{"compound": "Al4Sb3As", "space_group": "P-43m", "system": "interstitial Co, an ordered alloy", "method": "DFT-HSE06", "distance from the Co atom to its nearest neighbour, Al (charge +1) [Å]": 2.73, "distance from the Co atom to its nearest neighbour, Al (charge 0) [Å]": 2.73}